Calculated properties

Au1 Na1 Se2 Sr1 (space group P2/c); r2SCAN meta-GGA; mean electron effective mass 0.43 electron masses
Ba1 O3 Sb1 (space group R-3); HISS (remark: doubtful); mean electron effective mass 0.32 electron masses
As1 Cl6 K2 Tl1 (space group R3); r2SCAN meta-GGA; mean electron effective mass 0.58 electron masses
Cr3 Rb3 S4 Se2 (space group P1); r2SCAN meta-GGA (remark: doubtful); mean electron effective mass 0.54 electron masses
Cl4 Cs1 Tl1 Zn1 (space group I4mm); rMS-RPBEl; mean electron effective mass 0.90 electron masses
B2 Ga2 In1 P5 (space group Cm); HSE06 hybrid DFT; mean electron effective mass 0.35 electron masses
NaCaAlH6 (space group F-43m); DFT (PBEsol); mean electron effective mass 0.51 electron masses
LiCd2InSe2S2 (space group Fmm2); r2SCAN+D3(BJ); mean electron effective mass 0.19 electron masses
ordered Mg0.2Cd0.8Te (space group I-4m2); r2SCAN meta-GGA; mean electron effective mass 0.12 electron masses
H6 Li1 Na3 Rb2 (space group C2); r2SCAN meta-GGA; mean electron effective mass 0.68 electron masses
Ag1 Ba1 O4 (space group P-1); DFT (PBEsol) (remark: doubtful: it relaxed to a cell whose proportions differ from the given one's by over 8%); mean electron effective mass 1.57 electron masses
Br1 F1 Tl2 (space group R-3m); SG4; mean electron effective mass 0.27 electron masses
Ba2ZrS2Se2 (space group I4/mmm); TASK (remark: doubtful); mean electron effective mass 0.31 electron masses
filled β-cristobalite-type CsTaN2 (space group Fd-3m); TASK; mean electron effective mass 0.38 electron masses
Al1 In2 Lu1 S6 (space group R3); optB88-vdW; mean electron effective mass 0.21 electron masses
Br1 Lu3 O4 (space group P4/mmm); r2SCAN meta-GGA; mean electron effective mass 0.37 electron masses
Ca8 N4 Se1 (space group F-43m); DFT (PBEsol); mean electron effective mass 1.15 electron masses
Cd1 K2 Te4 Th1 (space group P2/m); r2SCAN meta-GGA; mean electron effective mass 0.54 electron masses
Ge1 Mn2 Te4 (space group I-42m); r2SCAN meta-GGA (remark: doubtful: it relaxed to a cell whose proportions differ from the given one's by over 8%); mean electron effective mass 0.66 electron masses
ordered Ga0.8Al0.2Sb (space group I-4m2); AM05 (remark: doubtful: the gap is so narrow that the bands may be inverted); mean electron effective mass 0.02 electron masses
Rb2VMnF6 (space group Fm-3m); DFT (PBEsol) (remark: doubtful); mean electron effective mass 5.38 electron masses
ordered Cd0.5Hg0.25Zn0.25Se0.5S0.5 (space group Pmm2); PBEsol+D3(BJ); mean electron effective mass 0.07 electron masses
CdSb2 (space group Pna21); r2SCAN meta-GGA; mean electron effective mass 0.13 electron masses
Ba2 O6 Rh1 Ta1 (space group Fm-3m); TASK (remark: doubtful); mean electron effective mass 0.41 electron masses
germylpotassium (space group P2_1/m); r2SCAN+D3(BJ)-ATM; mean electron effective mass 0.63 electron masses
potassium zirconium fluoride (space group P-31m); r2SCAN+D3(BJ)-ATM; mean electron effective mass 2.49 electron masses
Mg3Al2O6 (space group R3m); DFT (PBEsol); mean electron effective mass 0.34 electron masses
Ag2 K2 S4 Th1 (space group C2/m); DFT (PBEsol); mean electron effective mass 0.57 electron masses
Cd1 I1 Sb1 (space group P2_1/m); r2SCAN+D3(BJ); mean electron effective mass 0.16 electron masses
Al2 Bi1 P1 (space group Pmc2_1); PBEsol+D3(BJ) (remark: doubtful: the gap is so narrow that the bands may be inverted); mean electron effective mass 0.12 electron masses
CsNbO3 (space group P4mm); AM05 (remark: doubtful); mean electron effective mass 0.48 electron masses
Hf1 N2 Zn1 (space group I-42d); GLLB-SC; mean electron effective mass 0.48 electron masses